First-principles data

r2SCAN run on ordered Ge0.25Si0.75C(1 1 4) surface in P-4m2 finished: surface energy = 3.06 J/m²
r2SCAN run on YMnFe4 in F-43m finished: formation energy per atom = 0.09 eV per atom
r²SCANh run on BaPbTi2O6 in R3m finished: formation energy per atom = -2.98 eV per atom
LDA run on WRuOs in Cmcm finished: TDDFT reflectance at 58.4 nm = 39.6 %, TDDFT reflectance at 30.4 nm = 0.66 %, inverse absorption coefficient α⁻¹ at 58.4 nm from time-dependent density functional theory = 4.1 nm, inverse absorption coefficient α⁻¹ at 30.4 nm from time-dependent density functional theory = 16.1 nm
r2SCAN run on Ba3Al2ThO8 in P21/c finished: magnetic moment per atom = 0.00 μB per atom
r²SCAN+rVV10 run on Be2TeSe in P-4m2 finished: average volume per atom = 19.7 Å3/atom
anisotropic Eliashberg theory in r²SCAN run on ScNb2CN2 in P-3m1, spin-orbit: if heavy finished: anisotropic Migdal–Eliashberg critical temperature T_c (r²SCAN, SOC-corrected where applicable) = 10.8 K
HSE06 run on Sr2PdO3 in Immm finished: n-type Fermi surface complexity factor N_v*K* from HSE06 = 8.5, m_e* (HSE06, lightest direction) = 0.18 m_e, largest principal electron effective mass (HSE06) = 14.36 m_e, smallest HSE06-calculated vertical energy difference between the electron band and the next band near the CB edge = 2.63 eV, assured electron complexity factor (HSE06) = 6.1, assured DOS mass m_d* for electrons from HSE06 = 1.65 m_e
r²SCAN+rVV10 run on BaCu2SnTe4 in P3_121 finished: compression modulus = 36 GPa
r²SCAN+rVV10 run on HgBeTe2 in I-42d finished: compression modulus = 52 GPa
HSE06 run on Ba3Lu2In2O9 in R3 finished: computed E_g^dir = 4.12 eV
r2SCAN run on Pd2Au3 in C2/c finished: formation energy per atom = -0.11 eV per atom